Calculated properties

When an O atom (bonded to 2 In and 1 Zn; 3.46 Å from the defect) at interstitial H (charge -1; as a hydroxyl; nearest metals Zn at 2.5 Å, Ga at 2.8 Å, In at 2.8 Å, In at 3.0 Å and In at 3.0 Å) in a-InGaZnO (In:Ga:Zn = 2:1:1) is calculated with HSE06 on r²SCAN geometries (remark: such values missed their lab check; a learned potential made the glass; it may ionize in a larger cell; metals trap two of the electrons, and in HSE06 such forms are almost never as stable as charge +1; the sign means little, as η is near 1), the ¹⁷O quadrupole coupling C_Q (eQV_zz/h) is 4.96 MHz.
We ran DFT (LDA) on Hf₀.₂₅Zr₀.₇₅O₂ (Pca2₁) (stress-free, one quasi-random Zr24Hf8O64 cell, uniform polarization reversal through the tetragonal structure) (remark: not checked against measurements) and found that its ferroelectric switching barrier is 47.3 meV per formula unit and its ½ΔP on switching, c-axis component is 56.5 μC cm⁻².
When the gas-phase dissociation TiCl(NH2) → Ti(NH2) + Cl is calculated with PBE0-D3(BJ)//ωB97X-D3(BJ) (remark: not checked against measurements), the BDE at 0 K is 4.99 eV.
We ran DFT (r2SCAN) on antipolar o-HfO₂ (Pbca) doped with 6.25 cat.% Nb and with N on 3.12% of the anion sites (stress-free, one quasi-random Hf30Nb2O62N2 cell) (remark: not checked against measurements) and found that its calculated E_gap (counting any defect levels) is 3.35 eV.
We ran hybrid DFT (HSE06) on molybdenum replacing gallium in gallium nitride (net spin 0 μB at charge +3 and 1 μB at charge +2) (remark: such values missed their lab check) and found that its reorganisation energy λ for q = +3, starting at the q = +2 equilibrium geometry is 0.62 eV, its mean number of phonons emitted (Huang–Rhys factor) on relaxing in charge state +3 from the charge +2 geometry is 11, its 1D effective phonon energy ħΩ, charge +3, +3/+2 CCD is 52 meV, its reorganisation energy λ for q = +2, starting at the q = +3 equilibrium geometry is 0.63 eV, its mean number of phonons emitted (Huang–Rhys factor) on relaxing in charge state +2 from the charge +3 geometry is 11 and its 1D effective phonon energy ħΩ, charge +2, +3/+2 CCD is 51 meV.
When the reaction CH4* → CH3* + H* on Si-terminated MnP-type RhSi(011) (axes b < a < c) is calculated with RPBE//rev-vdW-DF2 (remark: not checked against measurements), the surface reaction energy ΔE, each adsorbate in its own cell is -0.19 eV.
We ran LAK on r²SCAN geometries on a Zn atom (bonded to 4 O; 3.57 Å from the defect) at an O vacancy (charge +2; the missing O was bonded to 4 Zn; nearest metals Zn at 1.9 Å, Zn at 2.4 Å, Zn at 2.7 Å, Zn at 2.8 Å and Ga at 3.1 Å) in amorphous gallium zinc oxide with an atomic Ga:Zn ratio of 1:5 (remark: such values missed their lab check; a learned potential made the glass; includes a lasting rearrangement of the glass) and found that its nuclear quadrupole coupling constant C_Q of ⁶⁷Zn is 13.9 MHz.
We ran r²SCAN+rVV10 on TaCl₅/β-Si₃N₄(0001) with 6.0 OH and 6.0 NH per nm² (coverage 0.67 per nm², intact) (remark: not checked against measurements; the surface is metastable, as it has a lower form; a bond of the surface opens) and found that its E_ad (negative values indicate attraction to the surface) is -1.48 eV.
When Si on Zr's site next to a vacancy of O in monoclinic ZrO2 (space group P21/c) (in its lowest form at each charge) is calculated with hybrid DFT (HSE06) (remark: the supercell may bias an open shell's anisotropy; not checked against measurements), the dΔE_f/dε for (001) in-plane biaxial strain (positive in tension), q = -1, ε_F = 0 at the VBM is -57 meV/% and the formation energy change per unit tensile strain under [100] uniaxial stress, q = -1, E_F at the valence band maximum is -79 meV/%.
We ran RPBE//rev-vdW-DF2 on HCO* dissociation to CO* + H* on the TiN(100) surface exposing both N and Ti (remark: not checked against measurements) and found that its surface reaction energy ΔE, each adsorbate in its own cell is 0.03 eV.
We ran rev-vdW-DF2 on CF2 adsorbed on bare θ-TaN(0001), ending in Ta (coverage 1.12 per nm², intact) (remark: the same calculation in r2SCAN+rVV10 missed its lab check; the surface is metastable, as it has a lower form; at best metastable, as a reacted form is lower in r2SCAN+rVV10) and found that its E_ad (negative values indicate attraction to the surface) is -3.05 eV.
We ran PBE0-D3(BJ)//ωB97X-D3(BJ) on dissociative electron attachment to gas-phase Sb(OH)₃ producing Sb(OH)₂⁻ and OH (remark: not checked against measurements) and found that its 0 K thermochemical threshold energy is 2.72 eV.